Q: What does r2SCAN+rVV10//rev-vdW-DF2 give for SiH3OC(CH3)(CHC(CH3)(O))* → SiH2OC(CH3)(CHC(CH3)(O))* + H* on Rh(111) (remark: the same calculation in rev-vdW-DF2 missed its lab check; the path may rise further; the barrier may be far too high, as the path may not begin at the reactant's lowest pose; it probably has a faster way to split; only an estimate, as no saddle converged; the slab's lower magnetic state isn't used; a reactant or product has no intact minimum; further bonds break past the saddle)?
A: The energy of the activated complex relative to the reactant in the gas phase is -1.08 eV.

Task: estimate the RPBE//rev-vdW-DF2 result for the loss of one Br atom from adsorbed MoO2Br2 to the Mo(110) surface, leaving MoO2Br* and Br*, at a bromine precoverage of 3.6 atoms per nm² (1.12 nm² surface supercell) (remark: the saddle has no imaginary mode on a rigid slab; the layer rearranges into a higher form than its reference, and a lower one may exist).
Answer: energy of the activated complex relative to the reactant in the gas phase -2.21 eV and change in transition-state energy from the clean surface, with both energies relative to the gas 0.86 eV